Calculated properties

Ba2Nd2Bi3 (space group R-3m, #166) by r2SCAN+rVV10 (remark: 4f moments left out; the magnetic order is undecided) => net magnetization 0.14 μB per atom
Al7Cr3Te14 (space group R-3) by r2SCAN+rVV10 (remark: the magnetic order is undecided) => net magnetization 0.46 μB per atom